Calculated properties

Compound, Symmetry, System, Functional, Remark, "Lowest principal component of the activation elastic dipole tensor, transition state minus the orientation average of the ground state (positive if the crystal expands) [eV]", "Second-largest eigenvalue of the migration dipole tensor P_sad − ⟨P_gs⟩, ground state averaged over its orientations, positive sign for dilation [eV]", Largest principal value of the saddle-point elastic dipole tensor relative to the orientationally averaged ground-state dipole tensor (positive for lattice expansion) [eV]
alpha-alumina, -, "O-vacancy-assisted migration of O-site N, path: the lowest for long-range travel, charge -1", r²SCAN, a rival form or path lies close; a doubtful electronic state; not checked against measurements, 3.0, 10.1, 13.7
disilicon dinitride oxide, Cmc21, "B diffusing interstitially, path: the lowest for long-range travel within one plane, charge -1", r²SCAN, not checked against measurements, -8.5, -5.7, 6.8
beta-silicon carbide, -, "In diffusing interstitially, path: the lowest for long-range travel, charge +3", r²SCAN, not checked against measurements, -7.5, -4.9, 23.0
ordered Hf0.5Zr0.5O2, Pc, "Pt diffusing interstitially, an ordered alloy, path: the lowest for long-range travel along one line, charge 0", HSE, a rival form or path lies close; not checked against measurements, -13.6, -0.8, 14.3
zinc-blende SiGe, F-43m, "F migration by the interstitial mechanism, an ordered alloy, path: the lowest for long-range travel, charge -1", r²SCAN, not checked against measurements, -6.5, -0.8, 9.1
α-quartz germanium dioxide, P3121, "O-vacancy-assisted migration of O-site F, path: the lowest for long-range travel, charge +1", HSE, a rival form or path lies close; not checked against measurements, -8.7, -0.8, 1.0
zinc-blende GaAs, F-43m, "Al migration by the interstitial mechanism, path: the lowest for long-range travel, charge +1", r²SCAN, a rival form or path lies close; this method missed its lab check, -1.2, -1.2, 9.0
monoclinic ZrO2, P21/c, "Cr migration by the interstitial mechanism, path: the lowest for long-range travel along one line, charge +3", r²SCAN, a rival form or path lies close; the supercell may bias an open shell's anisotropy; not checked against measurements, -1.8, 10.8, 16.0
hexagonal lanthanum oxide, P-3m1, "Hf diffusing interstitially, path: the lowest for long-range travel within one plane, charge +4", GGA-PBEsol, not checked against measurements, -1.2, 6.7, 7.6
gallium nitride, -, "N-vacancy-assisted migration of N-site F, path: the lowest for long-range travel within one plane, charge +3", GGA-PBEsol, the pair may not be bound; a rival form or path lies close; not checked against measurements, -0.6, 4.2, 11.3
indium phosphide, -, "Si diffusing interstitially, path: the lowest for long-range travel, charge +2", GGA-PBEsol, a rival form or path lies close; the same calculation in r2SCAN missed its lab check, -4.4, 2.2, 10.2
zinc oxide, -, "Ag diffusing interstitially, path: the lowest for long-range travel within one plane, charge +1", GGA-PBEsol, a rival form or path lies close; not checked against measurements, 2.5, 2.9, 3.0
c-indium oxide, -, "In-vacancy-assisted migration of In-site Be, path: the lowest for long-range travel, charge -4", GGA-PBEsol, the pair may not be bound; a rival form or path lies close; not checked against measurements, -4.2, -1.7, 7.6
β-Ga2O3, C2/m, "K migration by the interstitial mechanism, path: the lowest for long-range travel along one line, charge +1", r²SCAN, a rival form or path lies close; not checked against measurements, -17.8, 5.2, 7.7
silicon, -, "H diffusing interstitially, path: the lowest for long-range travel, charge +1", GGA-PBEsol, the same calculation in r2SCAN missed its lab check, -4.0, -3.8, -2.0
rhodium, -, "Rh-vacancy-assisted migration of Rh-site Ta, path: the lowest for long-range travel", GGA-PBEsol, a rival form or path lies close; this method missed its lab check, -1.8, 2.9, 14.5
carbon, Fd-3m, "W diffusing interstitially, path: the lowest for long-range travel, charge 0", GGA-PBEsol, a rival form or path lies close; the same calculation in r2SCAN missed its lab check, -34.0, 22.1, 36.1
rutile tin dioxide, -, "O-vacancy-assisted migration of O-site Cl, path: the lowest for long-range travel, charge +3", HSE, a rival form or path lies close; not checked against measurements, -17.9, 4.5, 17.8
monoclinic hafnium oxide, -, "Au diffusing interstitially, path: the lowest for long-range travel, charge +3", HSE, a rival form or path lies close; not checked against measurements, -0.1, 13.4, 19.1
ruthenium, -, "Ru-vacancy-assisted migration of Ru-site Ta, path: the lowest for long-range travel", GGA-PBEsol, a rival form or path lies close; this method missed its lab check, 0.5, 6.5, 11.0
niobium, -, "Nb-vacancy-assisted migration of Nb-site W, path: the lowest for long-range travel", r²SCAN, a rival form or path lies close; an unconfirmed saddle; the same calculation in PBEsol missed its lab check, -6.0, 2.1, 2.1
tantalum, Im-3m, "Ta-vacancy-assisted migration of Ta-site Cu, path: the lowest for long-range travel", RPBE, the same calculation in PBEsol missed its lab check, 2.5, 2.5, 3.1
magnesium oxide, -, "Mg-vacancy-assisted migration of Mg-site Sn, path: the lowest for long-range travel, charge 0", GGA-PBEsol, not checked against measurements, -5.1, -5.0, 16.1
aluminum, -, "migration of the Al vacancy, path: a nearest-neighbour hop", r²SCAN, the same calculation in PBEsol missed its lab check, 0.3, 0.5, 5.6
cubic yttrium oxide, Ia-3, "H diffusing interstitially, path: the lowest for long-range travel, charge +1", r²SCAN, not checked against measurements, -4.0, -0.5, 6.5
anatase titanium dioxide, -, "Li diffusing interstitially, path: the lowest for long-range travel, charge +1", GGA-PBEsol, not checked against measurements, -4.5, 1.4, 3.8
germanium, -, "Mn diffusing interstitially, path: the lowest for long-range travel, charge +2", HSE, the same calculation in r2SCAN missed its lab check, 0.6, 3.0, 3.0
β-silicon nitride, -, "As diffusing interstitially, path: the lowest for long-range travel along one line, charge -1", r²SCAN, not checked against measurements, -12.3, 1.0, 4.0
aluminum nitride, -, "N-vacancy-assisted migration of N-site O, path: the lowest for long-range travel within one plane, charge +2", DD-r²SCAN, the pair may not be bound; a rival form or path lies close; not checked against measurements, -4.3, 1.3, 12.1
aluminum arsenide, -, "Cl diffusing interstitially, path: the lowest for long-range travel, charge +1", GGA-PBEsol, not checked against measurements, 0.3, 0.5, 3.7
InGaZnO4, P2/m, "Ca migration by the interstitial mechanism, with its cations ordered, path: the lowest for long-range travel along one line, charge +2", HSE, a rival form or path lies close; not checked against measurements, -1.0, 0.8, 1.8
calcium fluoride, Fm-3m, "Cu diffusing interstitially, path: the lowest for long-range travel, charge +1", HSE, not checked against measurements, 1.1, 8.5, 14.1